Simulation summary

Calculations on CHA-SiO2 (8 CF2 bridges) with PBE-D4 yield a static permittivity of 3.29, a binding energy E_b of adsorbed H2O of 52.1 kJ/mol and a density ρ of 1.84 g/cm^3.
Calculations on Zn ZIF with 2-Br linkers containing N at the 4,5-positions with PBE perturbation theory with r2SCAN-D4 force constants yield a static permittivity of 2.14.
Calculations on Mg ZIF with 2-Cl linkers containing F at the 4,5-positions with PBE-D3 yield a static permittivity of 2.06, a density ρ of 1.16 g/cm^3 and a largest included sphere D_i of 10.3 Å.